DFT results

compound	system	method	remark	result
Ag monomer on Cu(110)	-	r²SCAN+rVV10	this method missed its lab check on barriers	hopping diffusion barrier in the easiest direction 0.281 eV; hopping diffusion barrier in the second easiest direction 1.055 eV; barrier for exchange with a surface atom 0.437 eV
otherwise clean Si(001)-(2×1) with rebonded SB step edges	reaction BH2* → BH* + H* (decomposition of an adsorbed fragment; the group's H moves to a surface Si atom that is three or more bonds from its site, and its B atom bonds to a surface Si atom that is two bonds from its site) at two neighbouring rebonded atoms at a step's foot (Si-BH2 and Si-H), 4.73 nm² supercell	rev-vdW-DF2//r²SCAN+rVV10	not checked against measurements; a bare dimer is flat rather than buckled in some state; its electronic state is in doubt; the steps were kept buckled, though a level form with spins is lower in some methods; the surface rearranged as it relaxed	reaction energy -0.23 eV